Calculated properties

Si(100)-(2×1), with one OH and one H on each dimer, and every OH on the same side of the row, after replacing 3.4 OH per nm² by F (1.18 nm² cell) was studied in r2SCAN+rVV10 (remark: this method missed its lab check on level shifts), where its highest occupied state of the slab relative to the vacuum level equals -5.95 eV and its conduction band minimum of the slab relative to vacuum equals -4.61 eV.

The etch step (*O)3Si(SH) + HF(g) → (*O)3SiF + H2S(g) (HF replacing SH) on hydroxylated α-cristobalite SiO2(101) (4.9 OH/nm², single silanols) (1.63 nm² cell) was studied in r2SCAN+rVV10, where its vacuum-referenced highest occupied eigenvalue of the slab prior to the step equals -7.30 eV, its E_LUMO − E_vac of the slab before reaction equals -1.63 eV and its change in surface-normal dipole per cell at the TS vs. the pre-reaction surface (outward positive) equals 0.30 e Å.